| Crystal | Space group | Case | Method | NQCC of ¹¹⁵In [MHz] | N↑ − N↓ in the atom's Voronoi cell [electrons] |
|---|---|---|---|---|---|
| cubic In2O3 | - | Y_In, charge +1, spin 1/2, on the In site with 6 O at a mean 2.19 Å, about C2 symmetry, nucleus: In with 6 O at 2.12 to 2.26 Å, 2.26 Å from the atom with the most spin, mean of 2 alike | DD-PBE0 on HSE06 geometries | 167 | -0.004 |
| InGaZnO4 | P2/m | Al on Zn's site next to a vacancy of In, Ga and Zn ordered in rows, charge -1, spin 1/2, on the In site with 6 O at a mean 2.19 Å, about Cs symmetry, nucleus: In with 6 O at 2.15 to 2.22 Å, 3.83 Å from the atom with the most spin | r2SCAN on HSE06 geometries | 141 | 0.000 |